Calculated properties

According to transition-state theory on HSE06-D3(BJ)//r²SCAN+rVV10, MoCl5 adsorbed on a full inhibitor layer of butanoic acid (bound by nPrCOOH + OH* → C4H7O2* + H2O; 3.4 per nm²), less one molecule per cell, on amorphous SiO2 with 4.1×10¹⁴ OH/cm² (1.45 nm² surface unit cell) (remark: not checked against measurements; one patch of a glass that a learned potential made; the slab has a lower form; with estimated vibrations) has an Arrhenius parameter Ea of molecular desorption at 400 °C of 1.14 eV, a common logarithm of k_des in s⁻¹ for the molecularly adsorbed species leaving intact at 250 °C of 6.7, a common logarithm of k_des in s⁻¹ for the molecularly adsorbed species leaving intact at 400 °C of 9.2 and a common logarithm of k_des in s⁻¹ for the molecularly adsorbed species leaving intact at 550 °C of 10.8.